Task: estimate the r2SCAN meta-GGA result for orthorhombic GaAg2 (Cmc21).
Answer: cell volume per atom 16.9 Å^3/atom